According to r2SCAN meta-GGA, ilmenite-type MgSnO3 (space group R-3) has a Mg c-axis RMS displacement at 298 K of 0.073 Å, a Mg RMS displacement ⊥ c at 298 K of 0.071 Å, a Sn c-axis RMS displacement at 298 K of 0.060 Å, a Sn RMS displacement ⊥ c at 298 K of 0.054 Å, an O c-axis RMS displacement at 298 K of 0.073 Å and an O RMS displacement ⊥ c at 298 K of 0.069 Å.

According to HSE06 + spin-orbit coupling, holes in K2SiP2 (space group No. 72) has a maximum power factor per unit relaxation time (PF/τ) at room temperature of 10 ×10¹⁰ W/(m K² s), a maximum power factor per unit relaxation time (PF/τ) at 600 K of 22 ×10¹⁰ W/(m K² s) and a maximum power factor per unit relaxation time (PF/τ) at 900 K of 30 ×10¹⁰ W/(m K² s).

At the r2SCAN+rVV10 level, RbSmTe2 (space group R-3m) (at 300 K) shows a lattice thermal conductivity κ_L of 2.6 W m-1 K-1, an isotopically pure κ_ph of 2.7 W m-1 K-1, a phonon thermal conductivity for a grain size of 100 nm of 2.1 W m-1 K-1, a phonon thermal diffusivity D_ph of 2.5 mm²/s, a heat capacity at constant volume (C_v) of 1.07 MJ/(m³ K) and a heat-capacity-weighted anharmonic linewidth (% of frequency) of 1.4.

At the r2SCAN meta-GGA level, Cu5Ge (space group No. 65) shows an axial strain ε_a (%) at a volume strain of 1% of 0.37, a percentage b-axis strain at 1% volumetric strain of 0.26 and a percentage change in lattice constant c for a volume change of 1% of 0.37.